{"formula": "Hf2SiGeO8", "sg": "Cmmm", "xc": "r²SCAN", "formation enthalpy [eV/atom]": -3.01}
{"formula": "NaBiHf2O6", "sg": "C2/m", "xc": "HSE", "formation enthalpy [eV/atom]": -2.55}
{"formula": "Ba2PtFeZn6", "sg": "Fm-3m", "xc": "SevenNet-l3i5 (machine-learned potential)", "formation enthalpy [eV/atom]": -0.20}
{"formula": "MnGe2SeTe2", "sg": "Immm", "xc": "PET-OMat-S (machine-learned potential)", "remark": "not the ground state", "formation enthalpy [eV/atom]": -0.11}
{"formula": "Na2HgSnCl6", "sg": "R3", "xc": "GGA-PBEsol", "formation enthalpy [eV/atom]": -1.25}
{"formula": "C14H10Bi4", "sg": "P-1", "xc": "r²SCAN+D3(BJ)", "formation enthalpy [eV/atom]": 0.18}
{"formula": "TaPd5Si", "sg": "P4/mmm", "xc": "HSE", "formation enthalpy [eV/atom]": -0.66}
{"formula": "Pd3Ga7", "sg": "Im-3m", "xc": "LAK", "remark": "doubtful: it includes the strain energy of another functional's geometry", "formation enthalpy [eV/atom]": -0.30}
{"formula": "Pd2SiGe2", "sg": "R3m", "xc": "optB88-vdW", "remark": "doubtful: it includes the strain energy of another functional's geometry", "formation enthalpy [eV/atom]": 0.19}
{"formula": "SrCaOsH6", "sg": "F-43m", "xc": "HSE", "formation enthalpy [eV/atom]": -0.67}
{"formula": "Na3Ba3As2Bi", "sg": "P-62m", "xc": "MACE-MPA-0+D3(BJ) (machine-learned potential)", "formation enthalpy [eV/atom]": -0.84}
{"formula": "Ba2Au5Sb2As", "sg": "P-4m2", "xc": "HSE", "remark": "doubtful: it includes the strain energy of another functional's geometry", "formation enthalpy [eV/atom]": -0.51}